Computed values

## intermediate for In-N bond breaking in aqueous HF etching of InN (cluster model In(NH₂)₂(NH₃)-NHIn(NH₂)₂(NH₃)), 3 further explicit waters, etchant at 1 mol/L, a path on which the metal first binds the new group; at this point: with the bond whole and a new group other than water on the metal
B3LYP-D4/C-PCM results
In–N distance to the leaving group: 2.248 Å